Computed values

crystal & case & functional & remark & result \\
\hline
CH3F on ZrSi2(021) (axes c < a < b), Si termination & - & RPBE//rev-vdW-DF2 & the same calculation in rev-vdW-DF2 missed its lab check & energy of adsorption (negative = exothermic) 0.13 eV; formation energy taking CH4(g), HF(g) and H2(g) as reference states 1.33 eV \\
amorphous GeO2 & reaction Ge-O + HCl → Ge-Cl + H-O of one molecule with one Ge-O bond, at one 1.74 Å bond picked as typical, with the attacked Ge bonded to 4 O, and the leaving O to 2 Ge at an angle of 126° to the bond & PBE0-D3(BJ) on r2SCAN+rVV10 geometries & the same calculation in r2SCAN+rVV10 missed its lab check on reaction energies; a learned potential made the glass; the attacked bond doesn't fully break & reaction energy ΔE referenced to the isolated molecule and the bare glass, negative if favorable 0.76 eV \\